Computed values

formula & case & functional & ω$_{harm}$ [1/cm] & ω$_{harm}$ (96-site cell, 1 k-point) [1/cm] & wavenumber ν̃ in the harmonic approximation for ²H on the defect's H site [1/cm] & harmonic frequency with ¹³C replacing one ¹²C atom 1.09 Å from the defect's H [1/cm] \\
\hline
4H-silicon carbide & B–H complex (B$_\text{Si}$–H$_\text{i}$), 4H polytype, charge 0, C3v symmetry, local vibrational mode: the highest of 3, mainly a stretch of C-H & DFT-r2SCAN & 3065 & 3070 & 2235 & 3058 \\